compound & case & theory & remark & result \\
\hline
amorphous In-Ga-Zn oxide (In:Ga:Zn = 4:2:3) & O atom (of those within 4 Å) whose 1s level changes most at an O vacancy holding two H (charge 0) & LAK on r2SCAN geometries & such values missed their lab check; a learned potential made the glass & ¹⁷O C_Q magnitude (mean of 6 sites) 3.42 MHz; unsigned ¹⁷O QCC (C_Q), min. over 6 sites 1.55 MHz; largest absolute ¹⁷O quadrupole coupling constant C_Q among 6 sites 5.17 MHz; 1σ variation over 6 sites in the unsigned ¹⁷O NMR quadrupolar coupling C_Q 1.69 MHz \\
amorphous-phase InGaZnO$_{4}$ & hydroxyl's O at interstitial H (charge +1) & HSE06 on r2SCAN geometries & such values missed their lab check; a learned potential made the glass; some sites aren't minima in HSE06; some sites include a lasting rearrangement of the glass & site-averaged magnitude of C_Q for ¹⁷O coordinated to 1 In and 2 Zn (12 sites) 5.18 MHz \\
amorphous In-Ga-O with In:Ga = 1:1 & hydroxyl's O at interstitial H (charge +1) & HSE06 on r2SCAN geometries & such values missed their lab check; a learned potential made the glass; some sites include a lasting rearrangement of the glass & ¹⁷O quadrupole coupling constant magnitude C_Q averaged over the 5 sites where the ¹⁷O bonds to 3 In 4.88 MHz; site-averaged magnitude of C_Q for ¹⁷O coordinated to 1 In and 1 Ga (9 sites) 5.99 MHz \\
amorphous In-Ga-Zn oxide (In:Ga:Zn = 1:1:4) & hydroxyl's O at interstitial H (charge +1) & r2SCAN & such values missed their lab check; a learned potential made the glass; most sites include a lasting rearrangement of the glass & ¹⁷O C_Q magnitude (mean of 23 sites) 5.12 MHz; unsigned ¹⁷O QCC (C_Q), min. over 23 sites 3.76 MHz; largest absolute ¹⁷O quadrupole coupling constant C_Q among 23 sites 7.39 MHz; 1σ variation over 23 sites in the unsigned ¹⁷O NMR quadrupolar coupling C_Q 0.94 MHz; site-averaged magnitude of C_Q for ¹⁷O coordinated to 1 Ga and 2 Zn (4 sites) 5.01 MHz; site-averaged magnitude of C_Q for ¹⁷O coordinated to 1 In and 2 Zn (6 sites) 4.62 MHz \\
amorphous In-Zn oxide (In:Zn = 1:3) & hydroxyl's O at interstitial H (charge +1) & HSE06 on r2SCAN geometries & such values missed their lab check; a learned potential made the glass; some sites include a lasting rearrangement of the glass & site-averaged magnitude of C_Q for ¹⁷O coordinated to 1 In and 2 Zn (8 sites) 5.06 MHz; ¹⁷O quadrupole coupling constant magnitude C_Q averaged over the 12 sites where the ¹⁷O bonds to 3 Zn 4.66 MHz \\
amorphous phase of In-Ga-Zn-O with 1:4:1 cation stoichiometry & hydroxyl's O at interstitial H (charge -1; with two electrons trapped on metals) & r2SCAN & such values missed their lab check; a learned potential made the glass; some sites may ionize in a larger cell; some sites aren't minima in HSE06; most sites include a lasting rearrangement of the glass; most sites are probably less stable than at charge +1 & ¹⁷O C_Q magnitude (mean of 34 sites) 5.75 MHz; unsigned ¹⁷O QCC (C_Q), min. over 34 sites 2.16 MHz; largest absolute ¹⁷O quadrupole coupling constant C_Q among 34 sites 7.61 MHz; 1σ variation over 34 sites in the unsigned ¹⁷O NMR quadrupolar coupling C_Q 1.24 MHz; ¹⁷O quadrupole coupling constant magnitude C_Q averaged over the 7 sites where the ¹⁷O bonds to 2 Ga 6.48 MHz; site-averaged magnitude of C_Q for ¹⁷O coordinated to 1 In and 1 Ga (7 sites) 6.08 MHz \\
amorphous phase of In-Ga-Zn-O with 3:1:2 cation stoichiometry & hydroxyl's O at interstitial H (charge +1) & r2SCAN & such values missed their lab check; a learned potential made the glass; some sites aren't minima in HSE06; some sites include a lasting rearrangement of the glass & ¹⁷O C_Q magnitude (mean of 29 sites) 5.43 MHz; unsigned ¹⁷O QCC (C_Q), min. over 29 sites 2.44 MHz; largest absolute ¹⁷O quadrupole coupling constant C_Q among 29 sites 6.91 MHz; 1σ variation over 29 sites in the unsigned ¹⁷O NMR quadrupolar coupling C_Q 1.01 MHz; site-averaged magnitude of C_Q for ¹⁷O coordinated to 2 In and 1 Zn (9 sites) 5.30 MHz \\